We ran r²SCAN+rVV10 on the reaction AlHMe2 → C2H6Al* + H* (by C-H scission, with the H going to the surface's N; AlHMe2 = hydridodimethylaluminium) on bare TiN(100) (1.16 nm² cell) and found that its Bader net atomic charge of the reacting Ti at the saddle point is 1.88 e, its Bader net atomic charge of the reacting N at the saddle point is -1.74 e, its Bader net atomic charge of the reacting C at the saddle point is -1.18 e and its Bader net atomic charge of the reacting H at the saddle point is 0.34 e.